formula & case & method & remark & result \\
\hline
tetragonal HfO2 & Gd atom occupying a Hf lattice site (Gd_Hf), optimal growth conditions for doping, Gd at -8.06 eV and Hf at -9.07 eV on a chemical-potential scale where the pure elements are 0 & r2SCAN with HSE06 band edges & the guest's 4f shell is frozen; not checked against measurements & formation energy with Fermi level at valence band top (charge +1) 0.20 eV \\
hydroxylated α-cristobalite SiO2(101) (single silanols, 4.9 OH/nm²) & band of the Si-O stretch of OH bonded to Si (mixed with the motion of the slab's own bonds; bend of OH bonded to Si; the higher in wavenumber of 2 such; 5 modes per cell) at the reacting site before the step Sn-O-H* + HfCl4 → Sn-O-HfCl3* + HCl (earlier: SnCl4 binds at O-H and loses Cl as HCl, then H2O replaces the grafted group's Cl with OH, releasing HCl (three times)), simulation cell of 1.6 nm² & PBEsol & such values missed their lab check in r2SCAN+rVV10 & harmonic wavenumber (intensity-weighted mean) 958 cm-1 \\